rutile vanadium dioxide, +2.4% biaxial strain parallel to (001), zero out-of-plane strain by PBEsol → magnetic moment 0.33 μB/atom